DFT results

Within PET-OMat-S (machine-learned potential), Hf2ZrMo3N6 (P-62m) is found to have a C44 of 165.7 GPa, a Voigt-Reuss-Hill Poisson ratio ν_VRH of 0.252, a polycrystalline P-wave velocity of 7.147 km/s, an isotropic aggregate VS of 4.116 km/s and a Debye temperature ΘD from the average sound velocity of 612.0 K.
Within PBEsol, a (3 1 1)-oriented surface of body-centered cubic Au (12.2 Å film) is found to have a surface formation energy of 0.99 J/m². As measured, Au (Fm-3m) has a mean surface energy of 1.35 J/m² (solid-vapor interface).
A (1 0 0)-oriented surface of Zr2WGe2 (P4/mbm) (6.8 Å film) was studied in BLYP (remark: doubtful: it includes the strain energy of another functional's geometry), where its surface formation energy equals 1.50 J/m².
A (11-20)-oriented surface of TaVCrC2 (R3m) (8.9 Å film) was studied in WC (remark: doubtful: it includes the strain energy of another functional's geometry), where its surface formation energy equals 3.45 J/m².
TiPtPdAu (I-4m2) was studied in PBEsol, where its C13 equals 176.1 GPa, its C33 equals 316.9 GPa, its C44 equals 114.3 GPa, its Voigt-Reuss-Hill Poisson ratio ν_VRH equals 0.323, its polycrystalline P-wave velocity equals 4.737 km/s and its isotropic aggregate VS equals 2.424 km/s.
Y3Au2Al3 (P-62m) was studied in MN12-SX, where its electronic DOS in a window of about ±0.4 eV centered on the Fermi energy equals 0.505 states/eV per atom.
Within HSE06, a (11-20)-oriented surface of Ti2TaMo3 (P3m1) (9.1 Å film) is found to have an electron work function of 4.73 eV.
Within r2SCAN+SOC, ordered Si0.5Ge0.1Sn0.4 (C2) is found to have a calculated ε(lowest unoccupied) − ε(highest occupied) of 0.107 eV.
The (110) surface of PdTl2F6 (Fm-3m) (9.0 Å film) was studied in r2SCAN, where its surface formation energy equals 0.15 J/m².
Within r2SCAN, a neutral Mo vacancy in Zr2MoRh (P4/mmm) (32-atom cell, from the pure elements) is found to have a ΔEf of 1.77 eV.
Nb3V3IrAu (R3) was studied in r2SCAN, where its electronic DOS in a window of about ±0.4 eV centered on the Fermi energy equals 1.004 states/eV per atom, its GH equals 92.65 GPa, its Young's modulus (Voigt–Reuss–Hill average) equals 243.4 GPa, its formation energy referenced to the Pm-3 phases of V6IrAu and Nb6IrAu equals 42.41 meV per atom, its Voigt-Reuss-Hill Poisson ratio ν_VRH equals 0.314 and its polycrystalline P-wave velocity equals 5.596 km/s.
Sn(Ti) in Ti2V2GaS8 (Imm2) (1 in 4) was studied in PBEsol, where its unit-cell parameter a equals 6.786 angstrom, its lattice constant b equals 7.047 angstrom, its cell length c equals 9.835 angstrom, its average of the 6 shortest interatomic distances from the doping site equals 2.565 angstrom and its atomic volume change ΔΩ/Ω0 equals 3.832 %.
Within optB86b-vdW, MnRe5Cd2Ge4 (Cmmm) (remark: not the ground state) is found to have an electronic DOS in a window of about ±0.4 eV centered on the Fermi energy of 0.650 states/eV per atom, a spin polarisation in the vicinity of the Fermi level of -11.49 % and a highest spin magnetic moment among all atomic sites of 2.990 μB.
Within r2SCAN+D3(BJ), Sb(Te) (next to 3 Cd and 1 Zn) in ordered Cd0.75Zn0.25Se0.25Te0.75 (Pmm2) (1 in 12) is found to have a calculated largest eigenvalue gap in the neighborhood of the Fermi level of 0.915 eV and a calculated ε(lowest unoccupied) − ε(highest occupied) of 0.000 eV.
A (1 0 0)-oriented surface of Ba2ThAg2Se5 (C2/m) (12.7 Å film) was studied in vdW-DF2, where its ionization potential (IP) equals 4.80 eV.
FeGaAl (I4mm) was studied in PBEsol, where its mean atomic volume equals 12.5 A^3/atom.
Within PBEsol, neutral Au(In) (next to 1 Ag, 1 Au, 3 In and 4 Ni) in Ni4AuAgIn6 (P2/m) (36-atom cell, from the pure elements) is found to have a ΔEf of 0.47 eV.
Within PBEsol, a (0 1 0)-oriented surface of MgIrP (P21/c) (7.7 Å film) is found to have a surface formation energy of 1.53 J/m².
A (1 0 1)-oriented surface of Sc3Ni2Ga (P4/mmm) (12.0 Å film) was studied in OFR2, where its electron work function equals 3.64 eV.
CaPtSn (P-62m) was studied in PET-OMat-S (machine-learned potential), where its GH equals 29.29 GPa, its Young's modulus (Voigt–Reuss–Hill average) equals 78.05 GPa, its C11 equals 117.9 GPa, its C12 equals 58.12 GPa, its C13 equals 65.87 GPa and its C33 equals 88.20 GPa.
Pb substituting for Mo in TiMo2AlC2 (P63/mmc) (1 in 16) was studied in r2SCAN, where its energy of substitution equals 5.40 eV.
Within PBEsol, the (100) surface of CeIrGe3 (I4mm) (4.4 Å film) (remark: doubtful) is found to have an electronic DOS in a window of about ±0.2 eV centered on the Fermi energy of 1.488 states/eV per atom and a highest spin magnetic moment among all atomic sites of 0.351 μB.
Ru(Be) in zinc blende BeTe (1 in 27) was studied in r2SCAN+rVV10, where its net magnetic moment of the simulation cell (spin only) equals 2 μB and its highest spin magnetic moment among all atomic sites equals 1.367 μB.
A neutral Ga-on-Fe antisite in YFe2Ga2C (P4/mmm) (24-atom cell, from the pure elements) was studied in MACE-MPA-0 (machine-learned potential), where its ΔEf equals 1.96 eV.
A (1 1 0)-oriented surface of WMn2Al (Fm-3m) (4.1 Å film) was studied in LDA, where its electronic DOS in a window of about ±0.2 eV centered on the Fermi energy equals 1.039 states/eV per atom, its spin polarisation in the vicinity of the Fermi level equals -18.10 % and its highest spin magnetic moment among all atomic sites equals 1.661 μB.
Within r2SCAN+SOC, a (0 0 1)-oriented surface of Ti3Ta2C4 (C2/m) (19.6 Å film) is found to have an electron work function of 3.79 eV.
Within LDA, a (10-10) surface slab of NiGe (about 10 Å thick) is found to have an electronic DOS in a window of about ±0.2 eV centered on the Fermi energy of 0.687 states/eV per atom.
Within LDA, neutral La(i) in LaY3As4 (Cmmm) (32-atom cell, from the pure elements) (remark: doubtful: it includes the strain energy of another functional's geometry) is found to have a ΔEf of 2.04 eV.
B(C) in Ta2Mo2CN (P-3m1) (1 in 4) was studied in vdW-DF3-opt1, where its electronic DOS in a window of about ±0.4 eV centered on the Fermi energy equals 0.544 states/eV per atom.
W4Ir5Zn (P4/mmm) was studied in PBEsol (remark: without LO-TO splitting), where its top zone-centre optical mode equals 227 cm^-1.
A (1 0 0)-oriented surface of BaMgAu2Zn (I-4m2) (6.5 Å film) was studied in HSE06, where its calculated electronic band gap equals 0.00 eV.
A (0 1 0)-oriented surface of Sc6IrAg5 (Cmmm) (21.4 Å film) was studied in HSE06 (remark: doubtful: it includes the strain energy of another functional's geometry), where its surface formation energy equals 1.18 J/m².